triclinic Cs5TlSc2(BO3)4 in P-1 / r²SCAN / r2SCAN phonon thermal conductivity in the a direction at 300 K from Boltzmann transport theory 0.64 W m⁻¹ K⁻¹ / κ_lat,b (300 K, BTE, r2SCAN) 0.68 W m⁻¹ K⁻¹ / c-axis lattice thermal conductivity at 300 K from the Boltzmann transport equation with r2SCAN 0.48 W m⁻¹ K⁻¹ / phonon MFP at 50% of cumulative κ_L at 300 K from the Boltzmann transport equation with r2SCAN 12.7 nm / mean κ_lat at 300 K with no phonon–isotope scattering (r2SCAN phonon BTE) 0.60 W m⁻¹ K⁻¹ / four-phonon (4ph) share of scattering among the phonons responsible for heat transport at 300 K from the Peierls–Boltzmann equation in r2SCAN 17.0 %
Mg2Au in P6222, (10-10) surface / r²SCAN / surface energy 0.8 J/m2
trigonal MgZr2H6 in P-3m1, spin-orbit: if heavy / phonons alone in r²SCAN, at 300 K / phonon-limited electrical resistivity at 300 K (r2SCAN, including any spin-orbit correction) 25.16 μΩ cm / r2SCAN electron mean free path at 300 K, including any spin-orbit correction 13.2 nm
BaCdTi2O6 in Fm-3m / HSE / theoretical bandgap 1.9 eV
orthorhombic Sc3P2S in Immm / r²SCAN / ρ(300 K) 14 μΩ cm
CsBiO3 in P63/mmc / r²SCAN+rVV10 / theoretical bandgap 1.7 eV
tetragonal Co17Al15 in P4/mmm / Meep, on r²SCAN / ER of the wire-grid polarizer (WGP) at 248 nm 49.0 dB / wire grid polarizer transmission (248 nm) 39 %
tetragonal Hf3Ge in P42/n / r²SCAN / shear modulus μ 68 GPa / Young modulus 174 GPa
hexagonal Hf5Si3B(11-20) surface in P63/mcm / GGA-PBEsol / work function Φ 4.4 eV
rhombohedral Zn3Ta2N3(01-12) surface in R-3m / r²SCAN / work function Φ 4.1 eV
monoclinic Ag2Ni3Mn3FePd(PO4)6 in C2 / r²SCAN+U / energy by which FM order is favored over the best competing order -7 meV per magnetic atom
GeB39As37Te in P3 / HSE / theoretical bandgap 1.6 eV
tetragonal Cs2GaP in I-4 / r²SCAN / average volume per atom 40 Å3/atom
monoclinic C14H24 in C2/m / HSE06+D3 / average volume per atom 9 Å3/atom
monoclinic Cs4MgBi2(110) surface in P21/c / r²SCAN (remark: perhaps lowered by a distortion) / surface energy 0.2 J/m2
MnTiO4 in Cmmm / derived from displacements and Berry phases for the dielectric response (r²SCAN) / wavenumber of the lowest infrared-active vibration 123 cm-1
rhombohedral Li2Nb4O11 in R3c / an optimally tuned hybrid with spin-orbit coupling / theoretical bandgap 4.7 eV
rhombohedral Na4F in R-3m / r²SCAN / logarithmic average phonon frequency ω_log in r2SCAN 12.9 meV / λ_ep⟨(ħω)²⟩ with the r²SCAN functional 45 meV²
hexagonal W3Ni3B2 in P-62m / r²SCAN / formation energy per atom -0.2 eV atom⁻¹
LiAgGe2Cl6 in Pa-3 / r²SCAN / magnetic moment per atom 0.0 μ_B/atom
orthorhombic CsRb3Ir4Ta4O24 in Pmm2 / r²SCAN / shear modulus μ 75 GPa / Young modulus 184 GPa
Ta3NbN4 in P-6m2, (10-10) surface / r²SCAN / surface energy 2.9 J/m2
trigonal Ca2YN2 in P-3m1, spin-orbit: if heavy / phonons alone in r²SCAN, at 300 K / phonon-limited electrical resistivity at 300 K (r2SCAN, including any spin-orbit correction) 8.94 μΩ cm / r2SCAN electron mean free path at 300 K, including any spin-orbit correction 52.7 nm
hexagonal W15Te6Se10S14 in P-6, gap: HSE06, wavelength: 589, thickness: 500 / r²SCAN+rVV10 with independent particles and HSE06's gap, where absorption reaches 1 per μm / threshold energy hν for an absorption coefficient of 1 per micron 1.08 eV